Calculated properties

crystal; symmetry; case; method; remark; result
cubic In2O3; -; complex of Ga replacing In and N replacing O (GaIn–NO), charge +3, spin 1, on the In site with 6 O at a mean 2.19 Å, about C1 symmetry, nucleus: In with 6 O at 2.09 to 2.48 Å, 3.36 Å from the atom with the most spin; PBEsol on HSE06 geometries; "the ground state is unsure; the isotropic part lacks core polarization"; "isotropic hyperfine coupling constant a_iso for ¹¹⁵In 12.4 MHz; ¹¹⁵In dipolar hyperfine coupling T (A∥ = A_iso + 2T) 3.37 MHz"
beta-Si3N4 (0001) surface bearing 6.0 NH2 and 6.0 NH per nm²; -; etch step (*N)2(*NH)SiF + HF(g) + NH3(g) → (*N)(*NH)SiF2 + *NH + NH3(g) (HF breaking the Si-N back bond (to *N), with NH3 as the proton's relay), 1.50 nm² supercell; ωB97M-V//r²SCAN+rVV10 with a CCSD(T) cluster correction; "r2SCAN+rVV10 missed its lab check on barriers; a higher saddle may lie on the way; the saddle covers only a later part of the step"; "intrinsic activation energy (relative to the adsorbed reactant) 1.22 eV; energy of the transition state relative to the isolated reactants 0.24 eV"
H-decorated V_O near the interface between the (100) face of orthorhombic Hf0.5Zr0.5O2 and amorphous Al2O3; -; 0.0 Å into the a-Al2O3 from interface 1; HSE06; "one site in one model; a lower structure may be missing; the passivant doesn't stay bonded at the defect; its depth differs with its charge; not checked against measurements"; "binding energy E_b referenced to an isolated H atom, positive for a bound state, with the defect charge unchanged at +2 1.20 eV; binding energy (positive if bound) relative to a free H atom (Fermi level at the VBM of orthorhombic Hf0.5Zr0.5O2) 5.85 eV; binding energy (positive if bound) relative to a free H atom (Fermi level at mid-gap of orthorhombic Hf0.5Zr0.5O2) 3.06 eV"
a 3-atom Nb cluster on bare wurtzite ZnO(10-10); -; lowest form found, unreacted with the surface; rev-vdW-DF2; "the same calculation in r2SCAN+rVV10 missed its lab check; rests on an intact structure that is metastable against reacting with the surface; the flat form isn't level"; "E_b = [n E_adatom/slab − E_cluster/slab − (n − 1) E_slab]/n 1.41 eV; energy per atom above the bulk-metal reference 1.92 eV"
Si-I; -; complex of a substitutional Al impurity and a substitutional Al impurity (AlSi–AlSi), spin-polarized, total moment 0 μB at charge state 0 and 1 μB at charge state -1; r²SCAN + one-dimensional multiphonon theory with HSE06 coupling; such values missed their lab check badly, and real capture can be far faster; electron trapping cross-section at room temperature, direct multiphonon mechanism, trap charge 0 before capture 7.4e-18 cm²
amorphous In-Ga-Zn-O (In:Ga:Zn = 5:1:6); -; pristine; LAK on r²SCAN geometries; "such values missed their lab check, which had only other elements; a learned potential made the glass"; "mean ¹¹⁵In NQCC magnitude (C_Q, average of 7 quenched configurations) 194 MHz; average magnitude of the ¹¹⁵In quadrupole coupling constant C_Q, lowest of 7 melt-quenched structures 181 MHz; mean absolute ¹¹⁵In quadrupolar coupling constant C_Q (maximum of 7 quenched samples) 218 MHz; 1σ sample-to-sample spread in the mean absolute ¹¹⁵In quadrupolar coupling constant C_Q across 7 quenched samples 12 MHz"
Σ13 (320)[001] symmetric tilt grain boundary in fcc Cu; -; uniaxial strain normal to the GB at 0 K (transverse lattice clamped), 50-site supercell, 3.6 Å minimum lateral extent, 13 Å between boundaries, 450 eV cutoff, strain measured from the clean bicrystal; r²SCAN; not fully relaxed; "largest inscribed sphere radius at 18% strain, with atoms treated as points 2.8 angstrom; largest lateral slip between neighbouring atoms at 18% strain 1.7 angstrom"
2H-AlN; -; Cd replacing Al (CdAl), charge 0, spin 1/2, about C3v symmetry, nucleus: Al with 4 N at 1.89 to 1.90 Å, 2.8 Å from the atom with the most spin; PBEsol on HSE06 geometries; the isotropic part lacks core polarization; "isotropic ²⁷Al HFCC 4.03 MHz; ²⁷Al dipolar hyperfine coupling b (A_∥ = a_iso + 2b) 0.35 MHz"
Ga impurity at the bcc-Mo Σ19(116)[1-10] STGB; -; one solute per 0.61 nm² of boundary area; RPBE; the same calculation in r2SCAN missed its lab check; ΔE_seg for the most stable segregation site, bulk Mo substitutional reference (negative = attractive) -0.90 eV
gaseous InMe(SiMe3); -; name: methyl(trimethylsilyl)indium; binary-encounter-Bethe (BEB) theory on G0W0 levels//ωB97X-D3(BJ); this method missed its lab check; peak total electron-impact ionisation cross-section 22.1 Å²
amorphous Al2O3 capped with amorphous ZrO2; -; "Zr atom (bonded to 6 O at 2.02 to 2.24 Å; 2.1 Å from the defect's centre; 0.8 Å into the amorphous ZrO2 from the interface) at an O vacancy (charge +2; 1.9 Å into the amorphous ZrO2 from the interface) in a stack"; r²SCAN ΔSCF on HSE06 geometries; "atoms' shifts narrowly missed their lab check; one small model of the interface; includes a wider rearrangement of the stack; atoms move off their sites; the defect has rebonded away from its first site"; Zr 3d chemical shift from the average binding energy in the bulk-like region of the amorphous ZrO2 in the absence of the defect 0.67 eV
TaBr5* → TaBr4* + Br* on the Si-terminated TaSi2(10-12) surface with 3.9 N(CH3)2/nm² preadsorbed; -; supercell area of 1.53 nm²; RPBE//rev-vdW-DF2; "the surface itself rearranges; it binds differently on the clean surface"; transition-state energy relative to that on the clean surface, both referenced to the gas phase 1.70 eV
α-Al2O3; R-3c; Hf on Al's site next to Mg on Al's site, charge +1, spin 1/2, about C1 symmetry, nucleus: O with 4 Al at 1.89 to 2.07 Å, 2.37 Å from the atom with the most spin; HSE06; -; l = 1 component of the spin population in the atom's PAW sphere 0.257 electrons
WSe2; -; lattice W atom given an initial recoil energy, 2H polytype (6 Se neighbours), 150-atom box at 0 K on the r2SCAN+rVV10 lattice, knock-on velocity parallel to [0.69 0.31 -1 -0.51], 31° from head-on at a bonded neighbour, clearing the Se atom 2.2 Å ahead by 1.3 Å, single 27.1 eV knock-on run; PBEsol on r²SCAN geometries; not checked against measurements; highest potential energy of any trajectory frame, referenced to the ideal crystal 18.61 eV
MgO; Fm-3m; Ti on Mg's site next to a vacancy of Mg, charge +1, spin 1/2, about Cs symmetry, nucleus: O with 5 Mg at 2.01 to 2.07 Å, 3.06 Å from the atom with the most spin, mean of 2 alike; r²SCAN on HSE06 geometries; "HSE06, which gave the structure, may spread the hole too far; in a test radical the isotropic part was over 25% off the all-electron value"; "¹⁷O isotropic hyperfine coupling constant -6.97 MHz; electron–nuclear dipolar coupling constant T for ¹⁷O (A∥ = A_iso + 2T) -9.36 MHz"
MgF2(110) facet; -; ligand transfer F* + TiCl4 → Cl* + TiFCl3, which hands Cl to a top Mg atom (originally bonded to 5 F), 1.58 nm² supercell; r²SCAN+rVV10; -; ZPVE correction to the adsorption energy before reaction -0.01 eV
β-Ga2O3; #12; Sr replacing Ga (SrGa), Ga sublattice position coordinated by 6 O atoms, mean separation 2.00 Å, total spin magnetization 1 μB (charge state 0), 0 μB (charge state -1); HSE06 + one-dimensional multiphonon theory; "the same atoms are lower as another defect; the carrier changes its orbital on the way; such values missed their lab check badly, and real capture can be far faster"; "electron trapping cross-section at room temperature, direct multiphonon mechanism, trap charge 0 before capture 1.9e-22 cm²; electron trapping cross-section at 150 K, direct multiphonon mechanism, trap charge 0 before capture 5.2e-24 cm²; electron trapping cross-section at 450 K, direct multiphonon mechanism, trap charge 0 before capture 2.9e-21 cm²; electron trapping coefficient at room temperature via direct multiphonon emission, trap charge state 0 prior to capture 4.2e-15 cm³/s; apparent activation energy for thermally activated electron capture, from σ_n(T) near 300 K, capture at charge 0 0.17 eV"
α-quartz SiO2; -; complex of B replacing Si and Li at an interstitial site (B_Si–Li_i), lowest formation energy configuration for each q; HSE06; "the supercell may bias an open shell's anisotropy; not checked against measurements"; "thermodynamic transition level ε(+1/0) relative to the valence band maximum at a hydrostatic volumetric strain of -1.5% 0.747 eV; thermodynamic transition level ε(+1/0) relative to the valence band maximum at a hydrostatic volumetric strain of +1.5% 0.814 eV; defect level E(+1/0) − E_v, (001) biaxial strain of -2% 0.731 eV; defect level E(+1/0) − E_v, (001) biaxial strain of +2% 0.865 eV; ε(+1/0) − E_VBM for the lowest-energy orientation under [100] uniaxial stress at -1% strain 0.786 eV; ε(+1/0) − E_VBM for the lowest-energy orientation under [100] uniaxial stress at +1% strain 0.821 eV"
diamond-cubic Ge; Fd-3m; P on Ge's site next to Sb on Ge's site, in its lowest form at each charge; DD-r²SCAN; -; "lowest eigenvalue of the elastic dipole tensor in charge state 0 (positive for lattice expansion) 1.4 eV; P_2 (q = 0), elastic dipole tensor eigenvalue with P_1 ≤ P_2 ≤ P_3 (positive for expansion) 1.4 eV; maximum eigenvalue of the elastic dipole tensor P_ij for q = 0 (positive = expansive) 10.1 eV"
bulk GaAs (F-43m) in which 3.12% of the arsenic sites are occupied by chlorine (impurity density 6.9×10²⁰ cm⁻³); -; neutral dopants in a periodic supercell, undoped r2SCAN lattice parameters, C_2v site symmetry, without SOC; TASK on r²SCAN geometries; not checked against measurements; "CB velocity ratio (doped/undoped, corrected for zone folding, at the E_F expected for 1 e⁻ per dopant) 0.86; spectral weight of the unfolded conduction band at the hypothetical E_F for n = N_dopant 66 %; chlorine admixture in the conduction band at the level reached if each dopant gave one electron 1.2 %; host CB weight on the substitution site before doping (at E_F for one electron per dopant) 1.2 %"
the reaction Ni(CH2CHCH2)(Cp)* → Ni(CH2CHCH)(Cp)* + H* on Ni-terminated δ-Ni2Si(100) (axes b < a < c); -; -; harmonic transition-state theory on RPBE//rev-vdW-DF2; an adsorbate's ring lies on the surface, and has nearly left its metal; "log₁₀ of the forward rate constant k_f (s⁻¹) at 200 °C 8.6; log₁₀ of the forward rate constant k_f (s⁻¹) at 300 °C 9.3; log₁₀ of the forward rate constant k_f (s⁻¹) at 400 °C 9.8; log10 of the reverse rate constant in s⁻¹ at 300 °C, per site at unit coverages 10.2"
F dopant at the O site of amorphous In-Zn-O with cation ratio In:Zn = 1:5; -; at an O site with original Zn–O bond lengths of 1.93, 1.99, 2.04 and 2.07 Å; r²SCAN; "a learned potential made the glass; not checked against measurements; one site in one model; one of its charges may have a lower form; in a larger cell the conduction band may take its electrons"; (1+/1-) charge transition level below the CBM -1.50 eV
amorphous In-Ga-O with In:Ga = 1:2; -; "O atom (bonded to 1 In and 2 Ga; 2.96 Å from the defect) at an O vacancy (charge +2; the missing O was bonded to 1 In and 2 Ga; nearest metals Ga at 2.0 Å, Ga at 2.1 Å, In at 2.2 Å, Ga at 3.3 Å and Ga at 3.5 Å)"; LAK on r²SCAN geometries; "such values missed their lab check; a learned potential made the glass"; electric quadrupole coupling constant C_Q of the O-17 nucleus 4.99 MHz
Ar/1H-WSe2 (one Ar atom, free-standing monolayer, one top-side V_Se); -; -; HSE06-D3(BJ) on r²SCAN+rVV10 geometries; "r2SCAN+rVV10 missed its lab check on the few such cases measured; new bonds form within the sheet; an electronic state is unsure"; E(in-pore minimum) − E(sheet) − E(free gas) 2.28 eV
3C-SiC:Se (F-43m, 1.56% of C sites, [Se] = 7.6×10²⁰ cm⁻³); -; periodic charge-neutral doping, pristine r2SCAN lattice constants, SOC not included; r²SCAN; not checked against measurements; impurity scattering potential for electrons (rms matrix element times cell volume) at q = 1.44 Å⁻¹ and 0.00 eV from the conduction band edge 180 eV Å³
O2 adsorbed on Rh(100); -; -; detailed balance with unit sticking on rev-vdW-DF2; this method missed its lab check on binding energies; "log10 of the desorption rate constant in s⁻¹ at 200 °C -3.6; log10 of the desorption rate constant in s⁻¹ at 300 °C -0.2; log10 of the desorption rate constant in s⁻¹ at 400 °C 2.2"
reaction Ru(acac)3* → Ru(CH3C(O)CC(CH3)O)(acac)2* + H* on Al-terminated RuAl(100) precovered with 1.9 CH3CH(CH2)CH3 per nm²; -; 1.61 nm² cell, acac: acetylacetonate; harmonic transition-state theory on optB88-vdW//rev-vdW-DF2; "the same calculation in rev-vdW-DF2 missed its lab check on clean surfaces' barriers; any barrier to entering the layer is left out; may be too fast, as any rise to the separated fragments isn't counted"; log10 of the unblocked reaction probability per gas-surface encounter at 300 °C (no blocking by the layer) 0.0
cassiterite (SnO2); -; complex of Ta replacing Sn and Zn replacing Sn (TaSn–ZnSn), charge +1, spin 1, about C1 symmetry, nucleus: Ta with 6 O at 1.86 to 2.09 Å, part of the defect, 4.9 Å from the atom with the most spin; r²SCAN on HSE06 geometries; -; spin density integrated over the atom's Voronoi cell -0.002 electrons
amorphous In-Ga-Zn-O (In:Ga:Zn = 3:1:1); -; In atom (bonded to 5 O at 2.08 to 2.16 Å), melt-quench model no. 8, without defects; r²SCAN with semicore states; "such values missed their lab check, which had only other elements; a learned potential made the glass"; ¹¹⁵In quadrupolar coupling constant C_Q 234 MHz
(-111)-oriented monoclinic ZrO2 after surface hydroxylation (4.5 × 10¹⁴ OH/cm² in bridging sites); -; "C atom (bonded to 3 H and C; one of 2 alike) of intact adsorbed AlMe2(OiPr), surface coverage 0.75 nm⁻²"; r²SCAN on r²SCAN+rVV10 geometries; a bond of the surface opens; "ground-state Bader charge of C 0.05 e; net Bader charge of the core-ionized carbon atom, core-hole charge included -1.09 e; adsorbate Bader electron gain in the core-hole state (overstates charge transfer) 0.10; peak-to-peak variation of the initial-state carbon 1s shift among like atoms 0.20 eV"
amorphous In-Zn-O with In:Zn = 1:2; -; "H atom (of a hydroxyl; nearest O at 0.972 and 2.23 Å; its O has Zn at 1.97 Å (which has 4 O), Zn at 2.13 Å (5 O), In at 2.41 Å (6 O)) at interstitial H (charge -1; as a hydroxyl; nearest metals Zn at 2.5 Å, Zn at 2.5 Å, In at 2.7 Å, In at 2.9 Å and Zn at 3.0 Å)"; LAK on r²SCAN geometries; "such values missed their lab check, which had only other elements; a learned potential made the glass; it may ionize in a larger cell; metals trap two of the electrons, and in HSE06 such forms are almost never as stable as charge +1; includes a lasting rearrangement of the glass"; "C_Q(²H) 0.281 MHz; EFG tensor asymmetry 0.04"
hydroxylated (-111) surface of monoclinic HfO2 with 2.3 terminal OH/nm² and 2.3 bridging OH/nm²; -; band of the O-H stretch of hydrogen-bonded OH bonded to two Hf (2 modes per cell) at the reacting site before the step O-H* + Si2Cl6 → O-Si(SiCl3)Cl2* + HCl (SiCl3 = trichlorosilyl), 1.3 nm² surface cell; r²SCAN+rVV10; -; "d_avg of the bonds involved in the stretching mode 0.997 angstrom; Cartesian spring constant between the bonded atoms along the internuclear axis 34.0 eV/Å²; hydrogen-to-oxygen distance in the hydrogen bond 1.73 angstrom"